Simulation summary

Task: estimate the LAK on r2SCAN geometries result for a Zn atom (neighbours O at 1.86, 1.90 and 2.00 Å; nearest metal Ga at 3.03 Å; 2.63 Å from the defect) at interstitial H (charge +1; as a hydroxyl; nearest metals Zn at 2.4 Å, Zn at 2.6 Å, In at 2.7 Å, Ga at 3.0 Å and In at 3.0 Å) in non-crystalline InGaZnO₄ formed by cooling at 270 kelvin per picosecond (remark: such values missed their lab check; a learned potential made the glass; includes a lasting rearrangement of the glass).
Answer: nuclear quadrupole coupling constant C_Q of ⁶⁷Zn 48.3 MHz and electric-field-gradient (EFG) asymmetry η 0.56

Q: What does r2SCAN+rVV10//rev-vdW-DF2 give for SiI₃N(C(CH₃)(NCH₃))(CH₃) on the NiSi(111) surface terminated by both Ni and Si (remark: the same calculation in rev-vdW-DF2 missed its lab check; a lower, chelated state may have been missed; some starts fell apart, so it may be short-lived)?
A: The adsorption energy, with more negative values meaning stronger binding is -1.41 eV and the formation energy referenced to gas-phase CH₄, NH₃, SiH₄, HI and H₂ is 0.92 eV.

Q: What does r2SCAN+rVV10 give for one W atom on free-standing monolayer 1H-WS2 with a vacancy of one W and three of its S neighbours (cut from the upper face) (adatom arriving from the upper side, at its relaxed position, 77-atom periodic layer)?
A: The E_HOMO vs. vacuum level on the side with the atom is -5.48 eV and the LUMO energy relative to the vacuum level on the atom's side is -5.20 eV.

Task: estimate the optB88-vdW on rev-vdW-DF2 geometries result for an ordered monolayer of the thiol C18H38S (R-SH → RS* + ½ H2, R = octadecyl) on clean Rh(111) (remark: not checked against measurements; a small difference, which magnifies errors).
Answer: energy change per molecule added on taking the packing density from 4.02 to 4.60 per nm² (negative if energy is released) -3.3 eV and energy change per molecule added on taking the packing density from 4.60 to 5.36 per nm² (negative if energy is released) -2.6 eV

Q: What does HSE06 on r2SCAN+rVV10 geometries give for a 180° domain wall of (010) orientation in HfO₂ in its polar orthorhombic Pca2_1 structure (same tetragonal pattern in both domains, half-unit-cell polar-layer offset, 0% strain along a and -3% along b, both perpendicular to the polarization) (remark: not checked against measurements)?
A: The domain wall formation energy (DWE) is 426.2 mJ/m² and the barrier to translate the whole wall by one step with each O remaining in its original cation tetrahedron is 51.2 mJ/m².

Q: What does PBEsol (partly with r2SCAN force constants) + T-matrix and Boltzmann transport give for a substitutional Ba atom in diamond (C) (defect charge q = 0, n_def = 1 × 10^20 cm^-3, T = 300 K, RTA solution) (remark: the same calculation in r2SCAN missed its lab check; from a small supercell, whose images affect the defect strongly)?
A: The vibrational frequency below which modes carry 50% of the phonon heat flux is 11 THz and the phonon mean free path at 50% cumulative thermal conductivity is 120 nm.

Task: estimate the B2GP-PLYP-D3(BJ)//ωB97X-D3(BJ) result for gaseous SiCl3Br (name: bromotrichlorosilane) (remark: not checked against measurements).
Answer: electron affinity (adiabatic) 0.85 eV and anion VDE 2.81 eV

Q: What does HSE06 on r2SCAN+rVV10 geometries give for sphalerite-structure GaN:(Sr,Ti) with 12.5 at.% Sr and 12.5 at.% Ti relative to all cations (0 GPa, Ga₃₆Sr₆Ti₆N₄₈ quasirandom supercell, single configuration) (remark: not checked against measurements)?
A: The valence band offset relative to the wurtzite phase (anion-aligned) is -0.12 eV and the shift of the conduction band minimum from its wurtzite-phase value, referenced to the anions is -0.07 eV.

Q: What does HSE give for a Ru interstitial in zinc-blende BP (remark: a lower state may be missing; this method missed its lab check)?
A: The maximum stable charge state is 1 e and the lowest stable net charge is -1 e.

Task: estimate the HISS result for a peroxide defect formed by hole self-trapping (charge state +2) in a-Ga₂O₃ (within a few Å of an O site at EV, initial d(O–Ga) = 1.78, 1.92, 1.94 Å) (remark: a learned potential made the glass; not checked against measurements, and a related check on crystals missed; one site in one model).
Answer: (2+/0) defect level below the bottom of the conduction band 2.70 eV and (2+/0) defect level above the top of the valence band 1.94 eV

Task: estimate the PBEsol at r2SCAN's lattice result for a pair made of a C-for-Al substitution and a H interstitial in α-Al₂O₃ (R-3c) (C3 geometry, q = 0).
Answer: C-H bond distance at the defect site 1.058 Å

Q: What does r2SCAN-D4/SMD//B3LYP-D4 give for the aqueous cleavage of the Al-N bond of [Al(OH)3-NH2]⁻ (a cluster model of AlN in an alkali) by F⁻ (3 further explicit waters, etchant at 1 mol/L, a path on which the metal first binds the new group) (remark: this method missed its lab check; continuum solvation is poor at so high a charge; the metal has fewer neighbors than in many solids, so may react far more easily than its film; the metal may hold too few waters; ωB97M-V's barriers on metals are below measured ones)?
A: The largest free energy barrier at 25 °C measured from the reactants or any preceding minimum is 39.4 kJ mol⁻¹ and the log10 of the reaction rate per bond in 1/s from the Eyring equation at 25 °C with 1 M etchant is 5.9.

Q: What does detailed balance with unit sticking on RPBE//rev-vdW-DF2 give for AlH(CH3)Cl adsorbed on Al/Co-terminated CoAl(110) (remark: the same calculation in rev-vdW-DF2 missed its lab check on binding energies; some starts fell apart, so it may be short-lived)?
A: The log10 of the rate constant for desorption in s⁻¹ at 200 °C is -2.9, the log10 of the rate constant for desorption in s⁻¹ at 300 °C is 0.5 and the log10 of the rate constant for desorption in s⁻¹ at 400 °C is 2.9.

Q: What does r2SCAN+rVV10 give for the reaction B(CH3)3(g) → B(CH3)2* + CH3* (dissociative adsorption) at two neighbouring atoms of a step's edge (bare Si and bare Si) on stepped 4H-SiC(000-1) surface with bilayer steps, H-terminated except at the reaction site (2.62 nm² slab cell) (remark: a structure isn't fully relaxed; its electronic state is in doubt)?
A: The zero-point energy correction to the transition-state energy relative to the separated reactants is -0.05 eV, the ΔE_ZPE of adsorption, prior to reaction is -0.02 eV and the ZPE(product) − ZPE(separated reactants) is 0.03 eV.

Task: estimate the r2SCAN on r2SCAN+rVV10 geometries result for an N atom (in C6H18N3Zr; bonded to 2 C and Zr, and to Zr of the surface; one of 2 alike) of the adsorbed product of the step O-H* + Zr(NMe2)4 → O-Zr(NMe2)3* + HNMe2 on hydroxylated m-ZrO₂(-111) at a bridging OH coverage of 4.5 nm⁻² (surface coverage 0.75 nm⁻²) (remark: the product may have lower forms).
Answer: ground-state Bader charge of N -1.31 e, Bader charge on N in the core-hole state, including the charge of the hole -1.22 e, core-hole-induced increase in the adsorbate's Bader electron count (overestimates CT) 0.22 and range (max − min) of N 1s shifts over like atoms in the initial-state approximation 0.16 eV

Task: estimate the RPBE//r2SCAN+rVV10 result for the reaction Sr(acac)* + F* → Sr vacancy + SrF(acac)(g) at a top Sr atom (originally bonded to 7 F) on SrF2(111) (1.29 nm² cell) (remark: not checked against measurements).
Answer: ΔE_des of the etch product 3.50 eV

Q: What does HISS give for an N dangling bond (backed by three Ga) with added H near the interface of SiO2 on the polar faces of Al0.25Ga0.75N (1.1 Å deep in Al₀.₂₅Ga₀.₇₅N, interface 2, N-face (000-1) Al₀.₂₅Ga₀.₇₅N/SiO₂) (remark: one site in one model; shallow levels aren't counted; a lower structure may be missing)?
A: The lowest-energy charge state over the entire Al₀.₂₅Ga₀.₇₅N bandgap is 0.00 e.

Q: What does ωB97M-V//ωB97X-D3(BJ) give for the gas-phase dissociation EtPO3H2 → CH3CH2PO2OH + H (parent molecule: ethylphosphonic acid) (remark: not checked against measurements)?
A: The BDE at 0 K is 4.85 eV.

Task: estimate the collision-limit rate theory on PBE0-D3(BJ)//ωB97X-D3(BJ) result for the gas-phase ligand exchange Nb((CH3)3CN)(N(CH3)2)3 + Al(CH3)3 → Nb((CH3)3CN)(N(CH3)2)2(CH3) + Al(N(CH3)2)(CH3)2 (remark: not checked against measurements; no saddle was found, and the real rate may be far lower; the pair may be trapped as a complex).
Answer: upper bound on log10(k∞/cm³ molecule⁻¹ s⁻¹) at 100 °C -9.7, upper bound on log10(k∞/cm³ molecule⁻¹ s⁻¹) at 200 °C -9.6, upper bound on log10(k∞/cm³ molecule⁻¹ s⁻¹) at 300 °C -9.5 and upper bound on log10(k∞/cm³ molecule⁻¹ s⁻¹) at 400 °C -9.5

Q: What does DD-RSH-CAM give for a substitutional Co atom in diamond cubic Si (Fd-3m) (remark: this charge state isn't settled)?
A: The Co–Si nearest-neighbour bond length for charge +1 is 2.41 Å, the displacement of Co from the lattice site in charge state +1 is 0.03 Å, the Co–Si nearest-neighbour bond length for charge 0 is 2.41 Å, the displacement of Co from the lattice site in charge state 0 is 0.01 Å, the Co–Si nearest-neighbour bond length for charge -1 is 2.37 Å and the displacement of Co from the lattice site in charge state -1 is 0.01 Å.

Task: estimate the RPBE on PBEsol geometries result for Mg on W's site at the 1/2⟨111⟩ edge dislocation in W (Im-3m) (Burgers vector 1/2⟨111⟩, line along ⟨112⟩, glide plane (110), one defect per 7.7 Å of line) (remark: the same calculation in r2SCAN missed its lab check).
Answer: defect–dislocation binding energy, positive for attraction 0.92 eV

Q: What does DFT-LDA give for tetragonal (P42/nmc) HfO2 with Ti on 12.5% of the cation sites (clamped to the polar phase's (111) plane at -2% biaxial strain, in its own lowest orientation, one quasi-random Hf28Ti4O64 cell) (remark: not checked against measurements; the tetragonal cell is distorted, and is tetragonal only on average)?
A: The minimum pseudocubic lattice parameter is 4.984 Å, the intermediate pseudo-cubic cell parameter is 4.995 Å and the largest of the three pseudocubic cell lengths is 5.117 Å.

Task: estimate the ωB97M(2) with measured sublimation enthalpies and rev-vdW-DF2's formation energy of the solid result for the reaction 1/2 [CoCl2]2(g) + 5/2 SiH3N(CH3)2(g) → CoSi2(s) + 1/2 SiCl4(g) + 5/2 HN(CH3)2(g) + 5/2 H2(g) (remark: the same calculation in ωB97M-V missed its lab check).
Answer: enthalpy change of the reaction at 298 K -2.65 eV

Q: What does B2GP-PLYP-D3(BJ)//ωB97X-D3(BJ) give for the reaction As(O)H(g) + e⁻ → AsH(g) + O⁻(g) (remark: not checked against measurements)?
A: The thermochemical threshold Eth(0 K) is 3.23 eV.